Calculated properties

According to rev-vdW-DF2//r2SCAN+rVV10, the reaction Al(CH3)2* → AlCH3* + CH3(g) (desorption of a radical) at a surface As atom on otherwise bare InAs(110) (1.57 nm² slab cell) (remark: not checked against measurements) has an energy cost of desorption of 2.79 eV.
According to r2SCAN+rVV10, the reaction In(CH3)2* → InCH3* + CH3(g) (desorption of a radical) at a surface As atom on otherwise bare GaAs(110) (1.35 nm² slab cell) (remark: not checked against measurements) has an energy cost of desorption of 2.10 eV.